Computed values

substitutional B on Si site 5 (1 Ti and 4 Si neighbours) in plane 1 of the a-Ti0.50Si0.50/Si contact (wide sample 6) was studied in HSE06 + spin-orbit coupling, where its segregation energy with respect to a bulk site equals -0.85 eV and its ΔΦ_Bn equals 0.107 eV.